We ran optB88-vdW//rev-vdW-DF2 on the reaction N2H4* → NH2NH* + H* on Ru(0001) precovered with 5.9 NH per nm² (1.02 nm² cell) (remark: not checked against measurements) and found that its reaction energy (each species adsorbed separately) is -0.51 eV.

When Cl atom transfer from adsorbed MoOCl to the Si-terminated Mo5Si3(110) surface, leaving MoO* is calculated with RPBE//rev-vdW-DF2 (remark: this method puts whole depositions too far uphill), the reaction energy (each species adsorbed separately) is -0.26 eV.

When bis(cyclopentadienyl)dimethylhafnium adsorbed on a full inhibitor layer of acetic acid (bound by AcOH + OH* → C2H3O2* + H2O; 6.7 per nm²) on a-HfO2 with an OH site density of 6.7 sites/nm² (1.19 nm² supercell, gas pressure 10 Pa) is calculated with transition-state theory on HSE06-D3(BJ)//r2SCAN+rVV10 (remark: not checked against measurements; one patch of a glass that a learned potential made; with estimated vibrations), the log10 of the equilibrium fractional coverage by the intact molecule, ignoring reactions (250 °C) is -6.8.

When tetragonal (P42/nmc) ZrO2 (clamped to the polar phase's (111) plane at 0% biaxial strain, in its own lowest orientation) is calculated with r2SCAN+rVV10 (remark: not checked against measurements), the theoretical band gap is 4.62 eV.

We ran r2SCAN on a nearest-neighbor N_C–P_Si pair in 4H-CSi (4H phase, q = 0, C and Si lattice sites with 4 C–Si distances of 1.88–1.90 Å and 4 Si–C distances of 1.88–1.89 Å, respectively) (remark: such values missed their lab check) and found that its initial-state C 1s binding-energy shift from the perfect crystal (mean over 2 atoms 2.2 Å from the defect's centre) is 0.66 eV, its initial-state C 1s binding-energy shift from the perfect crystal (one atom 2.3 Å from the defect's centre) is 0.63 eV, its initial-state Si 2p binding-energy shift from the perfect crystal (mean over 3 atoms 2.5 Å from the defect's centre) is 0.30 eV, its initial-state C 1s binding-energy shift from the perfect crystal (one atom 2.9 Å from the defect's centre) is 0.16 eV, its initial-state Si 2p binding-energy shift from the perfect crystal (mean over 3 atoms 3.7 Å from the defect's centre) is 0.01 eV and its initial-state C 1s binding-energy shift from the perfect crystal (mean over 2 atoms 3.9 Å from the defect's centre) is 0.01 eV.

We ran HSE06 on r2SCAN geometries on an O atom (bonded to 1 In, 1 Ga and 1 Zn at 1.83 to 2.07 Å) in amorphous oxide with a metal composition of In:Ga:Zn = 1:2:1 (non-defective cell, melt-quench realization 1) (remark: such values missed their lab check; a learned potential made the glass) and found that its quadrupole coupling C_Q of ¹⁷O is 4.63 MHz.

When an O atom (bonded to 1 In, 1 Ga and 2 Zn at 1.87 to 2.21 Å) in a-InGaZnO4 at a low density of 5.24 g/cm³ (non-defective cell, melt-quench realization 2) is calculated with r2SCAN with semicore states (remark: such values missed their lab check; a learned potential made the glass), the quadrupole coupling C_Q of ¹⁷O is 3.27 MHz.

We ran transition-state theory on rev-vdW-DF2//r2SCAN+rVV10 on the reaction C-H* + RuO4 → C-(RuO4·H)* at a full inhibitor layer of acetic acid (bound by AcOH + OH* → C2H3O2* + H2O; 0.7 per nm²) on methylated amorphous SiO2 as a model for SiOCH, with 2.8 Si–CH3 nm⁻² and 1.4 OH nm⁻² (1.45 nm² supercell, gas pressure 10 Pa) (remark: not checked against measurements; one patch of a glass that a learned potential made; the slab may have a lower form; with estimated vibrations) and found that its Arrhenius activation energy of the reaction from the adsorbed state (250 °C) is 1.14 eV, its log10 of the rate constant of the reaction from the adsorbed state in s⁻¹ (250 °C) is 0.8, its log10 of the reverse rate constant in s⁻¹ (250 °C) is 0.7 and its log10 of the forward rate per site in s⁻¹, ignoring the reverse reaction (250 °C) is -7.0.

We ran PBEsol on wurtzite AlN with Sc on 41.7% of the cation sites (stress-free, one quasi-random Al28Sc20N48 cell, single domain) (remark: functionals disagree widely) and found that its piezoelectric constant e33 is 3.17 C/m².

When a nearest-neighbor Se_Si–O_i pair in diamond cubic Si [Fd-3m] (charge +1, Cs symmetry, atom: the defect's O, with 2 Si as neighbours) is calculated with r2SCAN, the single-atom (Einstein) wavenumber (stiffest axis, with all other atoms held) is 1000 cm-1, the single-atom (Einstein) wavenumber (middle axis, with all other atoms held) is 262 cm-1 and the single-atom (Einstein) wavenumber (softest axis, with all other atoms held) is 157 cm-1.

When vacancy-compensated Ba-doped Pca2₁ ZrO2, Ba on 3.12% of cation sites and vacancies on 1.56% of O sites (Zr31BaO63 SQS (one configuration), (001) film strained biaxially by -1%, collective polarization reversal, anions crossing the cation planes, Pbcm-mediated) is calculated with HSE06 on r2SCAN+rVV10 geometries (remark: not checked against measurements), the switching barrier is 150.2 meV per formula unit.

When the gas-phase adduct of Ga(CH3)3 with SiH3N(CH3)2 preceding ligand exchange to Ga(N(CH3)2)(CH3)2 and SiH3CH3 (spin singlet) is calculated with ωB97X-D3(BJ), the Ga-C distance (bond that the reaction breaks) is 2.00 Å, the Ga-C Mayer bond order (bond that the reaction breaks) is 1.01, the Si-N distance (bond that the reaction breaks) is 1.77 Å, the Si-N Mayer bond order (bond that the reaction breaks) is 0.92, the Ga-N distance (bond that the reaction forms) is 2.19 Å and the Ga-N Mayer bond order (bond that the reaction forms) is 0.31.

When cyclo[CCCH2CH2CHCHCHCH2]* + O* → cyclo[CCCH2CH2CCHCHCH2]* + OH* on Rh(211) is calculated with rev-vdW-DF2 (remark: not checked against measurements), the reaction energy (each species adsorbed separately) is 0.17 eV.

We ran LDA on wurtzite-type Al0.83Sc0.17N with lanthanum substituted on 8.33% of the cation sites (zero pressure, one Al36Sc8La4N48 SQS, single-domain state) (remark: the same calculation in r2SCAN+rVV10 missed its lab check) and found that its piezoelectric constant d33 is 15.5 pm/V, its piezoelectric constant d31 is -6.0 pm/V, its piezoelectric constant d15 is -5.7 pm/V and its piezoelectric constant d33,f of a clamped film (along c) is 9.49 pm/V.

We ran CCSD(T)//ωB97X-D3(BJ) on the WH3⁺ (rearranged) + H + 2e⁻ channel in the electron ionization of gas-phase WH4 (remark: not checked against measurements; a ground state's spin is unsure) and found that its thermochemical threshold energy at 0 K is 11.40 eV.

We ran ωB97M-V//PBE0-D3(BJ) on the gas-phase reaction [Sc(NH2)3]2 → 2 Sc(NH2)3 (remark: not checked against measurements; unsure, as CCSD(T) disagrees) and found that its dissociation enthalpy at 298 K is 249.4 kJ/mol, its Gibbs energy of reaction at 298 K and 1 bar is 204 kJ/mol, its Gibbs energy of reaction at 500 K and 1 bar is 169 kJ/mol and its Gibbs energy of reaction at 700 K and 1 bar is 134 kJ/mol.

When the substitution step from [NbO(OH)3(H2O)2] + H4SiO4 to [NbO(H3SiO4)(OH)2(H2O)2] + H2O in water (ligand, in any protonation state: silicate) is calculated with r2SCAN-D4/SMD//B3LYP-D4 with 12 explicit outer waters (remark: not checked against measurements, and ωB97M-V/SMD's mean absolute error on binding constants is 1.8 log units), the log10 of the equilibrium constant at 25 °C is 1.3.

When S_C in C [Fd-3m] is calculated with G0W0@r2SCAN + r2SCAN relaxation energies (remark: an unsure finite-size correction; the host's gap may be too narrow; not converged with the cell's size; not checked against measurements), the transition level above valence band (+2/+1) is 2.85 eV.

When the reaction Si-N + H2 → Si-H + H-N of one molecule with one Si-N bond in amorphous Si3N4 (at one 1.74 Å bond picked as typical, with the attacked Si bonded to 4 N, and the leaving N to 3 Si at angles of 93° and 145° to the bond) is calculated with r2SCAN+rVV10 (remark: a learned potential made the glass; other bonds change too; the attacked bond doesn't fully break), the zero-point correction to the transition-state energy (relative to the free gas and the empty glass) is 0.14 eV.

When the gas-phase reaction Ag(dmap) → Ag + dmap (dmap: 1-dimethylamino-2-propoxo) is calculated with a collision-limit estimate on r2SCAN-D4//PBE0-D3(BJ) (remark: not checked against measurements), the log10 of an upper bound on the high-pressure rate constant in s⁻¹ (200 °C) is -3.6, the log10 of an upper bound on the high-pressure rate constant in s⁻¹ (300 °C) is 0.0 and the log10 of an upper bound on the high-pressure rate constant in s⁻¹ (400 °C) is 2.5.

When AlMe2(OiPr) adsorbed on hydroxylated rutile SnO2(110), with 4.7 terminal OH and 4.7 bridging OH per nm² (coverage 0.78 per nm², reacted: AlC5H14O (with H from the surface, on O)) is calculated with r2SCAN+rVV10, the net Bader charge on the adsorbate's original atoms is 0.18 e and the vacuum level shift on adsorption is -0.47 eV.

When an O vacancy (charge +1; the missing O was bonded to 3 In; nearest metals In at 1.9 Å, In at 2.1 Å, In at 2.7 Å, Zn at 3.0 Å and Zn at 3.3 Å) in amorphous In-Zn-O with In:Zn = 1:1 is calculated with HSE06 (remark: not checked against measurements; a learned potential made the glass), the energy relative to the mean of the two neighbouring charge states (positive if this form is never stable) is 0.97 eV.

When strontium nickel germanide (SrNi2Ge) [P63/mmc] (relaxed using the r2SCAN functional) is calculated with PBEsol, the ballistic conductance per area (across the (0001) plane) is 0.216 ×10¹⁵ S/m², the ballistic conductance per area (across the (10-10) plane) is 0.885 ×10¹⁵ S/m², the ballistic conductance per area (across the (11-20) plane) is 0.867 ×10¹⁵ S/m² and the ballistic conductance per area (across the (10-11) plane) is 0.841 ×10¹⁵ S/m².

We ran ωB97M-V//ωB97X-D3(BJ) on the gas-phase dissociation TaEtCl4⁺ → TaEtCl3⁺ (rearranged) + Cl (remark: not checked against measurements) and found that its dissociation energy at 0 K is 1.79 eV.